First-principles data

* amorphous C₉₆H₅₄ (a-C:H, [H] = 36 at.%), reaction C=C + HCl → C(Cl)-CH of one molecule with one C=C bond, at one 1.34 Å bond picked for a low transition state, with the attacked C bonded to 3 C, and the double bond's other C to 1 H and 2 C at angles of 110° and 126° to the bond, with the molecule beside it, before it reacts: r2SCAN+rVV10 (remark: the glass is a bond-switching model) distance from the attacked C to the double bond's other C 1.35 Å, distance between the attacked C and the Cl of the molecule 3.21 Å, separation of the migrating hydrogen from the molecule-derived chlorine 1.32 Å, distance from the double bond's other C to the transferred H 2.07 Å